First-principles data

DFT-r2SCAN gives HZO (Pmn2_1) a mean distance from Zr to its 9 nearest neighbours of 2.274 Å.